Computed values

r²SCAN+rVV10 predicts that antipolar orthorhombic Pbca ZrO<sub>2</sub> with an uncompensated oxygen-vacancy concentration of 3.12% of O sites (clamped to the polar phase's (001) plane at 0% biaxial strain, in its own lowest orientation, Zr32O62 cell) has a V/N<sub>cation</sub> of 33.54 Å³ and an average biaxial film stress σ<sub>f</sub> (compressive negative) of 0.3 GPa. hybrid DFT (HSE06) predicts that a germanium vacancy close to the Ge(001)/GeO<sub>2</sub> interface (8.4 Å into the Ge from interface 2, at a site bonded to 4 Ge) (remark: one site in one model) has a net spin moment of the cell at charge -3 of 1 μ_B, a minimum Ge–Ge distance across the vacancy (q = -3) of 3.01 angstrom and a peak single-atom spin from Hirshfeld population analysis, on Ge, in the -3 charge state of 0.17 μ_B. ωB97M-V//ωB97X-D3(BJ) predicts that the gas-phase ligand exchange Ti(CH3)2Cp2 + BH3 → TiH(CH3)Cp2 + BH2CH3 (remark: not checked against measurements) has an enthalpy barrier at 298 K with respect to the free reactants on the singlet potential energy surface of -5.0 kJ mol⁻¹. DFT (r2SCAN) predicts that V_O + F near the interface of a-Al<sub>2</sub>O<sub>3</sub> on a-SiO<sub>2</sub> (0.5 Å into the amorphous Al2O3 from interface 2) (remark: one site in one model; a metastable level in HSE06; the same calculation in HSE06 missed its lab check) has a Fermi level above the amorphous Al<sub>2</sub>O<sub>3</sub> VBM at which charge states +1 and 0 have equal formation energy of 4.32 eV and a Fermi level above the amorphous Al<sub>2</sub>O<sub>3</sub> VBM at which charge states 0 and -1 have equal formation energy of 3.26 eV. r²SCAN on r²SCAN+rVV10 geometries predicts that 2H-WSe<sub>2</sub> (space group P63/mmc) doped with 2.0×10²¹ cm⁻³ chlorine occupying 6.25% of the selenium sites (bulk layered crystal, periodic array of neutral dopants, at the undoped r2SCAN+rVV10 lattice) (remark: not checked against measurements) has a Δ<sub>SOC</sub>(E<sub>F</sub> − E<sub>C</sub>) for the undoped host with rigid bands at the same electron concentration n of -0.016 eV. DFT (r2SCAN) predicts that an Al–vacancy defect pair (Al<sub>La</sub>–V<sub>O</sub>) in A-type lanthanum sesquioxide (charge +2, at a 6-fold site of O, 4-fold site of O and a 4-fold site of O, C1 symmetry, local vibrational mode: the 2nd highest of 4, mainly a stretch of O-Al) (remark: its lab check passed, but had no case like this) has a mode frequency (harmonic) of 651 cm⁻¹ and a harmonic wavenumber after ¹⁶O → ¹⁸O isotopic substitution of one oxygen atom 1.80 Å from the defect's aluminum of 632 cm⁻¹. r²SCAN molecular dynamics gives one impact of a neutral 25 eV He atom on fluorinated (-111)-oriented surface of monoclinic-phase HfO<sub>2</sub> with fluorine at 18.3 atoms per square nanometre (incident along the normal, on a line that passes 1.14 Å from F 1.0 Å above the top and 1.30 Å from Hf 0.5 Å below the top, slab at 0 K) (remark: one trajectory, not a mean) a closest approach d<sub>min</sub> of the incident particle to any F atom of 1.27 angstrom, a closest approach d<sub>min</sub> of the incident particle to any Hf atom of 1.28 angstrom and a closest approach d<sub>min</sub> of the incident particle to any O atom of 1.08 angstrom. DD-r²SCAN predicts that Mg on B's site in BN [F-43m] (net spin 2 μB at charge +1 and 1 μB at charge 0) has a mass-weighted structural difference ΔQ = (Σ m<sub>i</sub> ΔR_i²)^½ between charge states +1 and 0 of 0.50 amu^½ Å and a largest atom displacement on changing charge state, +1/0 of 0.08 angstrom. rev-vdW-DF2 predicts that the decomposition of surface-bound CH<sub>3</sub>C(CH<sub>2</sub>)<sub>2</sub>NH<sub>2</sub> to surface-bound CH<sub>3</sub>C(CH)(CH<sub>2</sub>)NH<sub>2</sub> and hydrogen adatom on Pt(111) (remark: not checked against measurements) has a reaction energy for separately adsorbed reactants and products of 0.64 eV. PBEsol on r²SCAN geometries predicts that In in an interstitial position (In<sub>i</sub>) in TaTiN<sub>2</sub> [I4<sub>1</sub>/amd, no. 141] (an ordered alloy) (remark: not checked against measurements; it pushes an atom of Ti off its site) has a dissolution energy of In, referenced to bulk In of 13.01 eV. TASK on r²SCAN geometries predicts that bulk CdTe (F-43m) in which 1.56% of the tellurium sites are occupied by nitrogen (impurity density 2.3×10²⁰ cm⁻³) (periodic array of neutral dopants, at the undoped r2SCAN+rVV10 lattice, no spin-orbit coupling) (remark: not checked against measurements) has a shift with doping of the lowest-lying state of the split conduction band minimum (CBM) of -0.148 eV, a spectral weight of the lowest sublevel of the split CBM of 85 %, a change in energy on doping of the second-lowest level arising from the conduction band edge splitting of 0.589 eV and a spectral weight (split conduction band edge, 2nd-lowest level) of 12 %. harmonic transition-state theory on optB88-vdW//rev-vdW-DF2 predicts that the dissociation of adsorbed AlH(CH<sub>3</sub>)<sub>2</sub> into adsorbed Al(CH<sub>3</sub>)<sub>2</sub> and H on Al/Ir-terminated IrAl(110) with 7.8 preadsorbed Cl atoms per nm² (1.02 nm² cell) (remark: the same calculation in rev-vdW-DF2 missed its lab check on clean surfaces' barriers; an adsorbed state may be short-lived; it may split as it lands; the saddle has no imaginary mode on a rigid slab; the layer rearranges into a higher form than its reference, and a lower one may exist; the saddle is mainly another motion than the bond's breaking) has a log10 k<sub>fwd</sub> (s⁻¹) at 200 °C of 10.7, a log10 k<sub>fwd</sub> (s⁻¹) at 300 °C of 10.9 and a log10 k<sub>fwd</sub> (s⁻¹) at 400 °C of 11.1.